Computed values

r²SCAN run on ZnSiN2 in R3m, no. 160, neutral zinc on the silicon site (Zn_Si), -1.2% biaxial strain in the (0001) plane of the ordered structure, 28-atom supercell, referenced to the pure elements (remark: doubtful: it includes the strain energy of another functional's geometry) finished: E_form = 1.88 eV
LDA run on ZrTe2 in P-3m1, sheet, 3 layers finished: energy of cleavage = 0.38 J m⁻²
GGA-PBEsol run on spinel Al2MgSe4 finished: bulk modulus = 69 GPa
r2SCAN+D3(BJ)-ATM run on CuNaO2 in C2/m, no. 12 finished: calculated band-gap energy = 0.86 eV
PET-OMat-S (machine-learned potential) run on WMoO6 in P4mm, no. 99 finished: highest zone-center phonon frequency of the computed cell = 962.7 cm^-1
GGA-PBEsol run on WGeSi in I4mm, no. 107, silicon-site copper (Cu_Si), 1 of 9 replaced finished: N(E) within ~0.4 eV of E_F = 0.294 states/eV per atom
GGA-PBE run on MnMgGe, (001) film, thickness: approx. 13 Å finished: E_vac − E_F = 3.02 eV
revPBE run on Ta5Zr2C7 in P-1, no. 2, neutral zirconium on the tantalum site (Zr_Ta) (site 3 of 3), cell size N_atoms = 28 finished: N(E) within ~0.4 eV of E_F = 0.285 states/eV per atom
HSE run on Ca3BAsO3 in P6_3/mmc, no. 194 finished: calculated largest spacing between adjacent energy levels near the Fermi level = 2.940 eV, calculated E_LUMO − E_HOMO = 2.940 eV
GGA-PBE run on rocksalt SnTe(001) surface, thickness t = 16.0 Å finished: CBM depth below vacuum = 3.86 eV; vs experiment: SnTe (Fm-3m): electron affinity = 4.2 eV (8e+20 carriers per cm³, from Al-Al2O3-SnTe junction, tunnelling)
GGA-PBE run on CrTiN2(110) surface in P4/mmm, no. 123, thickness t = 6.3 Å finished: E_vac − E_F = 3.43 eV
vdW-DF-C09 run on CuNi(100) surface in C2/m, no. 12, thickness t = 8.1 Å (remark: doubtful: it includes the strain energy of another functional's geometry) finished: E_surf = 2.43 J m⁻²